SrCu2Se2 (P-3m1), (11-20) surface, 8.2 Å film by HSE06 hybrid DFT → calculated bandgap 1.87 eV
(010)-oriented In₂GaP₂As surface (Cm), 10.2 Å thick layer by PBEsol+D3(BJ) → electron affinity χ 4.13 eV